Crystal; Symmetry; System; Functional; Remark; ΔHf [eV/atom]
PtRhCo8; P21/m; 2 + 2 superlattice; SOGGA; doubtful: it includes the strain energy of another functional's geometry; 0.0
CuCo2Ru3; P3m1, #156; -; HSE; doubtful: it includes the strain energy of another functional's geometry; 0.1